Simulation summary

TlNa₂SbSe₄ [I-42m] | DFT-PBEsol (remark: without LO-TO splitting) | highest-frequency Γ mode without LO–TO splitting 245 cm^-1
Ti₂LaCaO₆ [R32] | DFT (r2SCAN) | mean density of states in a window of roughly ±0.2 eV centred on E_F 0.302 states/eV per atom
Pd₂Ta [Immm], -2.25% (100) biaxial strain, out-of-plane dimension fixed | DFT (r2SCAN) | lowest ω_opt(Γ) (< 0 if imaginary) 131.6 cm^-1
HfCo₂Si₂ [I4/mmm], shear strain of +1.2% between the [100] and [001] directions | vdW-DF3-opt2 | mean density of states in a window of roughly ±0.2 eV centred on E_F 0.538 states/eV per atom | strain energy 0.689 meV atom⁻¹ | shear stress τ 1.401 GPa
AuCuTlRbI₄ [C2], ε_[100] = +0.5%, uniaxial | DFT (r2SCAN) | strain energy 0.059 meV atom⁻¹ | σ (uniaxial, tension positive) 0.095 GPa
CuRbS [I4/mmm] | DFT-PBEsol | volume per atom 31.9 Å3/atom
OsTaLiSi [F-43m] | DFT (r2SCAN) | average electron effective mass 0.33 m_e
Pb3Se4 [C2/m] | rVV10 (remark: doubtful: it includes the strain energy of another functional's geometry) | E_f -0.31 eV per atom
InVO2 [R-3m] | DFT (LDA) | mean density of states in a window of roughly ±0.2 eV centred on E_F 0.886 states/eV per atom | avg. Fermi velocity v_F 1.880 10⁵ m/s | spin polarisation of the electronic states near the Fermi level 77.12 % | highest spin moment of any atom 1.385 Bohr magnetons
ZnPtBa₂ [Amm2] | hybrid DFT (HSE06) | mean density of states in a window of roughly ±0.2 eV centred on E_F 0.601 states/eV per atom | avg. Fermi velocity v_F 3.753 10⁵ m/s | polycrystalline shear modulus in the Voigt-Reuss-Hill approximation 9.76 GPa | E_Hill 23.75 GPa | Poisson's ratio (Hill) 0.217 | longitudinal sound speed in the polycrystalline material 2.053 km/s
Ga₄InP₃Sb₂ [R3m], +3% (0001) biaxial strain, out-of-plane dimension fixed | PET-OMAD-S+D3(BJ) (machine-learned potential) | strain energy 19.36 meV atom⁻¹ | average in-plane stress (tensile positive) 4.078 GPa
GaInCu₂S₄ [I-4], shear strain of +3.6% between the [001] and [110] directions | PET-OMat-S (machine-learned potential) (remark: without LO-TO splitting) | highest-frequency Γ mode without LO–TO splitting 324 cm^-1
SnRh₂Ba [R-3m] | HSE12s | volume per atom 24.3 Å3/atom
AgYSr₂F₈ [I4/mmm] | MS0 | average electron effective mass 0.63 m_e
CdCuSb [F-43m] | DFT (LDA) | mean density of states in a window of roughly ±0.2 eV centred on E_F 0.300 states/eV per atom | avg. Fermi velocity v_F 8.947 10⁵ m/s
Ba2IrO4 [I4/mmm], -1.5% uniaxial strain along [110], other dimensions held | DFT-PBEsol | lowest ω_opt(Γ) (< 0 if imaginary) 94.71 cm^-1